| Compound | Symmetry | Functional | E_form [eV per atom] |
|---|---|---|---|
| NbP2 | I4/mmm | MACE-MPA-0 (machine-learned potential) | -0.58 |